With vdW-DF-cx, we obtain for HfNiGe [F-43m] a bulk modulus B of 143 GPa. With PET-OMAD-S (machine-learned potential), we obtain for Ca2Pd2Mg [Immm] a bulk modulus B of 57 GPa.